Simulation summary

non-crystalline HfO2 carrying 6.7 fluorine atoms per nm² of surface, surface Hf atom (bonded to 6 O, and to Cl of the adsorbate; 3.9 Å below the adsorbate-free surface's top heavy atom) beside intact adsorbed TiCl4, at a coverage of 0.84/nm²
functional: r²SCAN ΔSCF on r²SCAN+rVV10 geometries
remark: its lab check passed, but had no case like this; one small patch, and a learned potential made the glass; the surface is metastable, as it has a lower form; its calibration, in a metal, may not carry over; a bond of the surface opens; less sure for a transition metal in a compound
core-level Hf 4f7/2 binding energy (from the vacuum level of the adsorbate-free surface, calibrated to one measured line): 22.43 eV